Computed values

Formula & Symmetry & System & Method & Remark & Result \\
\hline
In-Ga-O in the amorphous phase (In:Ga at. ratio 2:1) & - & O atom (bonded to 3 In; 2.85 Å from the defect) at an O vacancy (charge 0; the missing O was bonded to 2 In and 2 Ga; nearest metals In at 1.8 Å, Ga at 1.8 Å, In at 2.1 Å, Ga at 2.3 Å and Ga at 3.7 Å) & r2SCAN & not checked against measurements; a learned potential made the glass; with the core hole its sign may differ & initial-state O 1s core-level binding energy shift relative to the O average in the defect-free film -0.59 eV; initial-state oxygen 1s core-electron binding energy minus that of the same atom without the defect 0.07 eV \\
Hf0.5Zr0.5O2/SiO2/Si(001) & - & Si atom (bonded to 3 O at 1.62 to 1.65 Å and 1 Si at 2.42 Å; 1.6 Å from the defect's centre; 2.6 Å into the amorphous SiO2 from the Si/SiO2 interface at the channel's lower face) at an O vacancy (charge 0; 2.3 Å into the amorphous SiO2 from the SiO2/Hf0.5Zr0.5O2 interface nearest the channel's lower face) in a stack & HSE06 ΔSCF & atoms' shifts narrowly missed their lab check; one small model of the interface; includes a wider rearrangement of the stack; the frozen core made Si's shifts 12% too large in test molecules & ΔEB(Si 2p) relative to the same atom in the defect-free system -0.94 eV \\
β-Si3N4 & P63/m & Si on N's site next to Si on N's site, charge -1, spin 1/2, on the N site with 3 Si at a mean 1.73 Å and the N site with 3 Si at a mean 1.73 Å, about C1 symmetry, nucleus: Si with 3 N at 1.75 to 1.81 Å and 1 Si at 2.17 Å, with the most spin & PBEsol on HSE06 geometries & this charge is never the stable one & Voronoi spin population of the atom 0.220 electrons \\
chlorine-terminated (100) surface of Si0.5Ge0.5 in the 2×1 reconstruction, each dimer atom singly capped, following adsorption of 6.5 oxygen atoms per square nanometer & - & reaction H2O(g) → O(surface) + H2(g), 1.23 nm^2 surface supercell & HSE06//r²SCAN+rVV10 & r2SCAN+rVV10 missed its lab check on metals; a rebuilt layer, which a real surface needn't reach; one random arrangement of the alloy & mean energy of reaction for building up this coverage from zero -1.31 eV \\